CuBe2GaTe4 in I-4, No. 82 by r2SCAN+rVV10 (remark: no self-trapped carrier was found) -> self-trapping energy for holes 0.00 eV
Ti3GeO8 in Cmmm, No. 65 by r²SCAN -> self-trapping energy for holes 0.052 eV, separation between the STH level and the top of the valence band 0.71 eV
RbNd2AgS4 in Cmcm, No. 63 by r2SCAN+rVV10 (remark: no self-trapped carrier was found) -> self-trapping energy for holes 0.00 eV
CsSb2F7 in C2/c, No. 15 by r²SCAN -> self-trapping energy for holes 1.286 eV, separation between the STH level and the top of the valence band 3.16 eV
Ga2GeSe in I-42d, No. 122 by r²SCAN (remark: no self-trapped carrier was found) -> self-trapping energy for holes 0.00 eV
ZnGaSbTe in R3m, No. 160 by r2SCAN+rVV10 (remark: no self-trapped carrier was found) -> self-trapping energy for holes 0.00 eV
AsS2 in C2, No. 5 by r2SCAN+rVV10 (remark: no self-trapped carrier was found) -> self-trapping energy for holes 0.00 eV
ordered K0.5Li0.5F in C2/c, No. 15 by r2SCAN+rVV10 -> self-trapping energy for holes 1.96 eV, separation between the STH level and the top of the valence band 4.94 eV, hole polaron migration barrier 0.27 eV
K4Sn2Si3O12 in R-3c, No. 167 by r²SCAN -> self-trapping energy for holes 0.782 eV, separation between the STH level and the top of the valence band 2.24 eV
cubic BaZrO3 by r²SCAN -> self-trapping energy for holes 0.35 eV, separation between the STH level and the top of the valence band 1.35 eV, depth of the self-trapped hole level on O 1.35 eV
CsNdZnTe3 in Cmcm by r²SCAN (remark: no self-trapped carrier was found) -> self-trapping energy for holes 0.00 eV
ordered Mg0.8Zn0.2O in I4/m, No. 87 by r²SCAN -> self-trapping energy for holes 0.48 eV, separation between the STH level and the top of the valence band 1.21 eV
HgCd2O3 in R-3m by r²SCAN (remark: no self-trapped carrier was found) -> self-trapping energy for holes 0.00 eV
BiAs2S4 in P1 by r2SCAN+rVV10 (remark: no self-trapped carrier was found) -> self-trapping energy for holes 0.00 eV
Cs2Mg3SnP4 in Ibam, No. 72 by r2SCAN+rVV10 (remark: no self-trapped carrier was found) -> self-trapping energy for holes 0.00 eV
MgCdZn2O4 in Pmn21 by r²SCAN (remark: no self-trapped carrier was found) -> self-trapping energy for holes 0.00 eV
BaSiN2 in Cmce, No. 64 by r²SCAN (remark: no self-trapped carrier was found) -> self-trapping energy for holes 0.00 eV
AgNbO3 in R3c, No. 161 by r²SCAN -> self-trapping energy for holes 0.57 eV, separation between the STH level and the top of the valence band 1.54 eV
Cd2ZnTe3 in Cc, No. 9 by r2SCAN+rVV10 (remark: no self-trapped carrier was found) -> self-trapping energy for holes 0.00 eV
Zr3SnO8 in P2, No. 3 by r²SCAN -> self-trapping energy for holes 0.756 eV, separation between the STH level and the top of the valence band 1.97 eV
DySiO in R-3m, No. 166 by r²SCAN (remark: no self-trapped carrier was found) -> self-trapping energy for holes 0.00 eV
LiWO2(PO4) in Pna2_1, No. 33 by r²SCAN -> self-trapping energy for holes 0.733 eV, separation between the STH level and the top of the valence band 2.00 eV
CdZn4Se4S in Imm2, No. 44 by r²SCAN (remark: no self-trapped carrier was found) -> self-trapping energy for holes 0.00 eV
Mg3SeS2 in P-3m1, No. 164 by r²SCAN (remark: no self-trapped carrier was found) -> self-trapping energy for holes 0.00 eV
BaSr2(AsO4)2 in R-3m, No. 166 by r²SCAN -> self-trapping energy for holes 1.006 eV, separation between the STH level and the top of the valence band 2.81 eV
delafossite CuScO2 in R-3m by r²SCAN (remark: no self-trapped carrier was found) -> self-trapping energy for holes 0.00 eV
Sc2GeO5 in C2/c, No. 15 by r²SCAN -> self-trapping energy for holes 1.053 eV, separation between the STH level and the top of the valence band 2.47 eV
CdGeN2 in Pna21 by r2SCAN+rVV10 (remark: no self-trapped carrier was found) -> self-trapping energy for holes 0.00 eV
Hf2TiO6 in Pbcn by r²SCAN -> self-trapping energy for holes 0.62 eV, separation between the STH level and the top of the valence band 1.84 eV
Li3GaF6 in R3, No. 146 by r2SCAN+rVV10 -> self-trapping energy for holes 2.017 eV, separation between the STH level and the top of the valence band 5.07 eV
Sc2TeS2 in Immm, No. 71 by r2SCAN+rVV10 (remark: no self-trapped carrier was found) -> self-trapping energy for holes 0.00 eV
BiScS3 in Pnma, No. 62 by r2SCAN+rVV10 (remark: no self-trapped carrier was found) -> self-trapping energy for holes 0.00 eV